DFT results

gaseous Mo(iPrCp)2⁻, doublet, anion of: bis(isopropylcyclopentadienyl)molybdenum / ωB97X-D3(BJ) / net atomic charge of molybdenum in the Hirshfeld scheme: 0.30 e / Hirshfeld charge on each isopropylcyclopentadienyl ligand: -0.65 e / unpaired spin population on molybdenum from Hirshfeld analysis: 0.83 / Hirshfeld spin population on each isopropylcyclopentadienyl ligand: 0.08
a-HfO2 slab with 6.7 surface OH per nm², inhibitor layer of acetylacetone (enol) (bound by Hacac + OH* → C5H7O2* + H2O), in-plane cell area 1.19 nm², areal density of 0.8 molecules/nm² / r2SCAN+rVV10 (remark: one patch of a glass that a learned potential made) / average O-Hf bond length to the surface: 2.20 Å / mean Bader charge summed over the atoms of a molecule's largest adsorbed fragment: -0.72 e / dipole moment change per cell with respect to the uninhibited surface (positive end outward = positive): 0.67 e Å